DFT results

GaAl₅As₆(100) slab (C2/m, monoclinic), 20.0 Å thick
functional: GGA-PBE
remark: doubtful
electronic DOS in a window of about ±0.2 eV centered on the Fermi energy: 0.251 states/eV per atom

InAlGa₂Sb₄ (Pmm2, orthorhombic), aluminum-site silicon (SiAl), sublattice concentration 1/4
functional: GGA-PBE
remark: doubtful
substitution energy E_sub: 1.24 eV